{"compound": "LiFe6P4", "space_group": "P-6m2, #187", "method": "DFT (PBE)", "formation energy from the elements [eV/atom]": -0.53}
{"compound": "CuSnO2", "space_group": "I4mm, #107", "method": "LAK", "remark": "doubtful: it includes the strain energy of another functional's geometry", "formation energy from the elements [eV/atom]": -1.12}
{"compound": "InGaAlP3", "space_group": "P3m1, #156", "method": "DFT-LDA", "formation energy from the elements [eV/atom]": -0.40}
{"compound": "MgCo6Si6", "space_group": "P6/mmm, #191", "method": "DFT (PBEsol)", "formation energy from the elements [eV/atom]": -0.56}
{"compound": "MgCuPCl", "space_group": "Pmm2, #25", "method": "DFT (PBEsol)", "formation energy from the elements [eV/atom]": -0.50}
{"compound": "TiTaRu2", "space_group": "P4/mmm, #123", "method": "DFT (PBEsol)", "formation energy from the elements [eV/atom]": -0.52}
{"compound": "Sn2Ge3Si7", "space_group": "P3m1, #156", "method": "DFT (PBEsol)", "formation energy from the elements [eV/atom]": 0.10}
{"compound": "In2SeS", "space_group": "R3m", "method": "PBE+D3", "formation energy from the elements [eV/atom]": -0.58}
{"compound": "NdNi6Cu3Zn2", "space_group": "P6_3/mmc, #194", "method": "DFT (PBE)", "formation energy from the elements [eV/atom]": -0.13}
{"compound": "Mo2CrN3", "space_group": "R-3", "method": "MACE-MPA-0 (machine-learned potential)", "formation energy from the elements [eV/atom]": -0.41}
{"compound": "LuCu4Al8", "space_group": "I4/mmm, #139", "method": "DFT (r2SCAN)", "formation energy from the elements [eV/atom]": -0.32}
{"compound": "MgGe2SnO5", "space_group": "P3m1", "method": "DFT-LDA", "remark": "doubtful: it includes the strain energy of another functional's geometry", "formation energy from the elements [eV/atom]": -1.65}